parallel-stacked bilayer BN sliding from the Ab Bc to the Ab Ca configuration, at +4% biaxial strain, sites lettered from the bottom, anions in capitals; r2SCAN+rVV10 (remark: not checked against measurements); shear domain wall energy γDW from the Frenkel-Kontorova model: 0.765 eV/nm; Frenkel-Kontorova tensile soliton energy: 1.145 eV/nm; tensile soliton width (Frenkel-Kontorova model): 9.42 nm
180°-twisted (antiparallel) PtS₂ bilayer whose stacking slides from AbC AcB to AbC BaC, at +4% biaxial strain, sites lettered from the bottom, anions in capitals; rev-vdW-DF2 (remark: not checked against measurements; sensitive to the choice of valence shells); shear domain wall energy γDW from the Frenkel-Kontorova model: 0.992 eV/nm; Frenkel-Kontorova tensile soliton energy: 1.534 eV/nm; tensile soliton width (Frenkel-Kontorova model): 4.66 nm
R-type 2L-MoS₂ in a sliding-induced stacking transition from AbA BcB to AbA CaC, at -4% biaxial strain, sites lettered from the bottom, anions in capitals; rev-vdW-DF2 (remark: not checked against measurements; sensitive to the choice of valence shells); shear domain wall energy γDW from the Frenkel-Kontorova model: 1.025 eV/nm; Frenkel-Kontorova tensile soliton energy: 1.637 eV/nm; tensile soliton width (Frenkel-Kontorova model): 7.24 nm
180°-twisted (antiparallel) PtSe₂ bilayer whose stacking slides from AbC AcB to AbC BaC, at +4% biaxial strain, sites lettered from the bottom, anions in capitals; optB86b-vdW (remark: not checked against measurements; sensitive to the choice of valence shells); shear domain wall energy γDW from the Frenkel-Kontorova model: 0.992 eV/nm; Frenkel-Kontorova tensile soliton energy: 1.541 eV/nm; tensile soliton width (Frenkel-Kontorova model): 4.26 nm
R-type H-MoTe₂ homobilayer undergoing interlayer translation from AbA BcB to AbA CaC registry, under a vertical pressure of 4 GPa, sites lettered from the bottom, anions in capitals; optB86b-vdW (remark: not checked against measurements; sensitive to the choice of valence shells); shear domain wall energy γDW from the Frenkel-Kontorova model: 1.483 eV/nm; Frenkel-Kontorova tensile soliton energy: 2.375 eV/nm; tensile soliton width (Frenkel-Kontorova model): 3.21 nm
parallel bilayer InSe sliding from the AbbA BccB to the AbbA CaaC configuration, at -2% biaxial strain, sites lettered from the bottom, anions in capitals; rev-vdW-DF2 (remark: not checked against measurements; sensitive to the choice of valence shells); shear domain wall energy γDW from the Frenkel-Kontorova model: 0.610 eV/nm; Frenkel-Kontorova tensile soliton energy: 1.036 eV/nm; tensile soliton width (Frenkel-Kontorova model): 6.11 nm
R-type 2L-WS₂ in a sliding-induced stacking transition from AbA BcB to AbA CaC, at +1% biaxial strain, sites lettered from the bottom, anions in capitals; optB86b-vdW (remark: not checked against measurements; sensitive to the choice of valence shells); shear domain wall energy γDW from the Frenkel-Kontorova model: 0.952 eV/nm; Frenkel-Kontorova tensile soliton energy: 1.516 eV/nm; tensile soliton width (Frenkel-Kontorova model): 6.62 nm
180°-twisted (antiparallel) HfSe₂ bilayer whose stacking slides from AbC AcB to AbC BaC, at -4% biaxial strain, sites lettered from the bottom, anions in capitals; optB86b-vdW (remark: not checked against measurements; rough, as the gap is nearly or fully closed; sensitive to the choice of valence shells); shear domain wall energy γDW from the Frenkel-Kontorova model: 0.634 eV/nm; Frenkel-Kontorova tensile soliton energy: 1.050 eV/nm; tensile soliton width (Frenkel-Kontorova model): 7.37 nm
α-In₂Se₃ bilayer with inward-facing fourfold-coordinated sides along the AcBbA BcCaB → AcBbA CaAbC sliding path, under a vertical pressure of 0.5 GPa, sites lettered from the bottom, anions in capitals; optB86b-vdW (remark: not checked against measurements; a layer's own planes slip at some shifts, so it may keep its form only by symmetry; sensitive to the choice of valence shells); shear domain wall energy γDW from the Frenkel-Kontorova model: 0.708 eV/nm; Frenkel-Kontorova tensile soliton energy: 1.287 eV/nm; tensile soliton width (Frenkel-Kontorova model): 5.48 nm
180°-twisted (antiparallel) ZrSe₂ bilayer whose stacking slides from AbC AcB to AbC BaC, under a vertical pressure of 1 GPa, sites lettered from the bottom, anions in capitals; optB86b-vdW (remark: not checked against measurements; sensitive to the choice of valence shells); shear domain wall energy γDW from the Frenkel-Kontorova model: 0.744 eV/nm; Frenkel-Kontorova tensile soliton energy: 1.171 eV/nm; tensile soliton width (Frenkel-Kontorova model): 5.68 nm
180°-twisted (antiparallel) HfS₂ bilayer whose stacking slides from AbC AcB to AbC BaC, under a vertical pressure of 1 GPa, sites lettered from the bottom, anions in capitals; optB86b-vdW (remark: not checked against measurements; sensitive to the choice of valence shells); shear domain wall energy γDW from the Frenkel-Kontorova model: 0.797 eV/nm; Frenkel-Kontorova tensile soliton energy: 1.241 eV/nm; tensile soliton width (Frenkel-Kontorova model): 6.15 nm
R-type 2L-WSe₂ in a sliding-induced stacking transition from AbA BcB to AbA CaC, sites lettered from the bottom, anions in capitals; optB86b-vdW (remark: not checked against measurements; sensitive to the choice of valence shells); shear domain wall energy γDW from the Frenkel-Kontorova model: 0.937 eV/nm; Frenkel-Kontorova tensile soliton energy: 1.464 eV/nm; tensile soliton width (Frenkel-Kontorova model): 6.50 nm